[BEEF-vdW] SrMgSn2Al in I-4m2, no. 119: computed band gap = 0.0 eV
[PBEsol] K3LaY2Te6 in C2/m, no. 12: vt (polycrystal) = 1.911 km/s, Debye temperature ΘD from the average sound velocity = 192.4 K, directional harmonic mean hole mass ⟨1/mh*⟩⁻¹ = 0.362 mₑ